Simulation summary

Ga3AlPSb3 (space group Cm) (+1.2% shear strain between [100] and [010]) was studied in PET-OMat-S (machine-learned potential), where its strain-induced change in total energy equals 0.291 meV per atom and its stress in shear equals 0.286 GPa.

SnSiGe2O8 (space group No. 12) (ordered, space group C2/m, 67% unlike pairs) was studied in DFT-PBE, where its volume per atom equals 10 Å^3/atom.